DFT results

## Rh₂Ni (space group Immm, #71), keeping the IrRh₂ lattice
MS2 results
net magnetic moment: 0.5 μB per atom

## wolframite-type GaTaO4 (space group P2/c)
evGW@r²SCAN results
calculated smallest direct gap: 6.206 eV

## SrNbP2O8 (space group C2/m)
GGA-PBEsol results
elastic Debye temperature: 440.6 K

## Sc₂O₂Te (space group P-3m1, #164)
GGA-PBEsol results
remark: without LO-TO splitting
highest zone-center phonon frequency: 467 cm⁻¹